First-principles data

| Formula | Space group | System | Method | Result |
|---|---|---|---|---|
| HfWCr4 | F-43m | neutral Cr vacancy, 24-atom cell | DFT-r2SCAN | density of states within about 0.4 eV of the Fermi energy 0.824 states/eV per atom |
| Cs4PtO4 | I4/m | N substituting for O, 1 in 16 | r2SCAN+D3(BJ) | density of states within about 0.4 eV of the Fermi energy 0.680 states/eV per atom |
| copper(I) telluride (Cu₂Te) | C2/m, monoclinic | - | DFT (LDA) | density of states within about 0.4 eV of the Fermi energy 0.239 states/eV per atom |
| Sc₄CN | P2/m, monoclinic | neutral nitrogen interstitial (Nᵢ), 24-atom cell | DFT-HSE06 | density of states within about 0.4 eV of the Fermi energy 0.503 states/eV per atom |
| La₂Ru₂Al | C2/c, monoclinic | - | DFT-r2SCAN | density of states within about 0.4 eV of the Fermi energy 0.539 states/eV per atom; Voigt–Reuss–Hill shear modulus 30.16 GPa; Hill Young's modulus EH 80.84 GPa; Poisson's ratio (Hill) 0.340; speed of sound (longitudinal, polycrystalline) 4.056 km s⁻¹; transverse sound velocity vt of the polycrystalline aggregate 1.997 km s⁻¹ |
| CaRhGe₃ | I4mm, tetragonal | zirconium on the calcium site (Zr_Ca), 1 in 5 | rMS-RPBEl | density of states within about 0.4 eV of the Fermi energy 0.316 states/eV per atom |
| Hf₃TiSe₄Te₄ | P3m1, trigonal | tantalum on the hafnium site (Ta_Hf) (next to 3 Se and 3 Te), 1 in 9 | rMS-RPBEl | density of states within about 0.4 eV of the Fermi energy 0.370 states/eV per atom |
| ScTiPd2 | P4/mmm | neutral Sc vacancy, 32-atom cell | HISS | density of states within about 0.4 eV of the Fermi energy 0.563 states/eV per atom |